Calculated properties

compound; symmetry; system; theory; remark; result
La3Ir8In; R3m; Ge substituting for In, 1 in 4; MS-B86bl; doubtful: it includes the strain energy of another functional's geometry; substitution energy E_sub 0.29 eV
trigonal Mo4Ta2W3; P-3m1; -; SG4; doubtful; electronic density of states near the Fermi level (within about 0.2 eV) 0.364 states/eV per atom
tetragonal BaCa4Zn; P4/mmm; -; LDA; -; electronic density of states near the Fermi level (within about 0.2 eV) 1.358 states/eV per atom
hexagonal AgBa2LiP2; P-6m2; (11-20) face, 8.9 Å thick film; N12; doubtful: it includes the strain energy of another functional's geometry; surface formation energy 0.67 J/m²
hexagonal C3Mo5N4Ta2; P-6m2; -; HSE06; -; incompressibility 370 GPa
orthorhombic F6OSn4; P212121; (001) face, 8.0 Å thick film; HSE06; -; conduction band minimum below the vacuum level 1.81 eV
IrPTe; P21/c; -; HSE06; doubtful: it includes the strain energy of another functional's geometry; formation energy from the elements -0.71 eV/atom
tetragonal Ga2SbY; P4/mmm; neutral vacant Y site, 32-atom cell, chemical potentials of the pure elements; LDA; doubtful: it includes the strain energy of another functional's geometry; formation enthalpy 2.94 eV
orthorhombic In2MgSr8; Immm; -; r²SCAN; -; electronic density of states near the Fermi level (within about 0.4 eV) 0.794 states/eV per atom
trigonal AsS2Y3; P-3m1; (10-10) face, 13.6 Å thick film; r²SCAN+rVV10; -; electronic density of states near the Fermi level (within about 0.2 eV) 0.373 states/eV per atom
Fe2Co3; R-3m; (0001) surface, 8.1 Å film; PBEsol+DMFT; -; computed E_gap 0.00 eV
Ba2NiCu; R3m; -; r²SCAN+rVV10; -; "electronic density of states near the Fermi level (within about 0.2 eV) 0.977 states/eV per atom; ⟨v_F⟩ 2.847 10⁵ m/s"
Zn2WMoN4; P-6m2; -; PET-OMat-S (machine-learned potential); -; formation energy from the elements -0.30 eV/atom
rhombohedral LaO3Ti; R-3c; Cl at the O position, on 1 of 18 sublattice sites; LDA+U; -; electronic density of states near the Fermi level (within about 0.4 eV) 0.525 states/eV per atom
tetragonal MoNb2Zn; P4/mmm; (110) face, 11.5 Å thick film; r²SCAN; -; electronic density of states near the Fermi level (within about 0.2 eV) 0.728 states/eV per atom
trigonal SSe7Ta2W2; P3m1; -; vdW-DF3-opt2; -; electronic density of states near the Fermi level (within about 0.4 eV) 0.369 states/eV per atom